When Sb substituting for Pt in LiPtF6 (space group R-3) (1 in 4) is calculated with GGA-PBE, the energy of substitution is -6.48 eV.
When Sb at the Hf position (SbHf) in 1T-HfS$_2$ (doped at 1 in 9, biaxially strained by +3% in the (0001) plane) is calculated with MACE-MPA-0+D3(BJ) (machine-learned potential), the energy of substitution is 4.34 eV.
When H substituting for C in CSi7 (space group R3m) (1 in 4) is calculated with GGA-PBE (remark: doubtful: it includes the strain energy of another functional's geometry), the energy of substitution is -1.38 eV.
When W at the Mo position (WMo) in beta-MoSi$_2$ (space group P6$_2$22) (sublattice concentration 1/9) is calculated with GGA-PBE, the energy of substitution is 0.57 eV.
We ran PET-MAD-S 1.6 (machine-learned potential) on Bi substituting for Se in Re2S3Se (space group Pm) (1 in 4) (remark: doubtful: it includes the strain energy of another functional's geometry) and found that its energy of substitution is 0.88 eV.
When Pb at the In position (PbIn) in ordered In$_{0.2}$Ga$_{0.2}$Al$_{0.6}$N (space group R3m) (sublattice concentration 1/4) is calculated with r2SCAN+rVV10 (remark: doubtful: it includes the strain energy of another functional's geometry), the energy of substitution is 2.68 eV.
We ran MACE-MPA-0 (machine-learned potential) on vanadium at the Zr position in ZrMoS$_3$Te (space group P3m1) (sublattice concentration 1/4) (remark: doubtful: it includes the strain energy of another functional's geometry) and found that its energy of substitution is 0.97 eV.
When H substituting for N (next to 3 Hf and 3 Zr) in HfZr2CN2 (space group P3m1) (1 in 8) is calculated with GGA-PBEsol, the energy of substitution is 2.87 eV.
When Li on a lattice site (LiCu) in Cu (sublattice concentration 1/27) is calculated with GGA-PBEsol, the energy of substitution is -0.07 eV.
We ran r²SCAN on Sn at the P position (SnP) in Al$_3$PSb$_2$ (space group Cm) (sublattice concentration 1/5) (remark: doubtful) and found that its energy of substitution is 2.27 eV.
We ran GGA-PBE on Br substituting for O (site 2 of 3) in ZrTi3O8 (space group C222) (1 in 24) and found that its energy of substitution is 4.69 eV.
We ran MACE-MPA-0 (machine-learned potential) on Pd substituting for Au in LaAuAl3 (space group I4mm) (1 in 5) and found that its energy of substitution is -0.35 eV.